With r2SCAN, we obtain for hcp Li (P63/mmc) (+3.6% biaxial strain in the (11-20) plane) (remark: without LO-TO splitting) a highest optical phonon frequency at Γ of 292 cm-1.
Calculations on Sn$_3$KP$_3$ (No. 62) with PBE (remark: without LO-TO splitting) yield a highest optical phonon frequency at Γ of 317 cm-1.